## rhombohedral InAl4P4As (space group #160), +1% uniaxial strain along [1-100]
DD-RSH-CAM+SOC results
computed bandgap: 1.97 eV

## ZnTa3B8 (space group P6/mmm)
r2SCAN-L results
formation energy: -0.39 eV per atom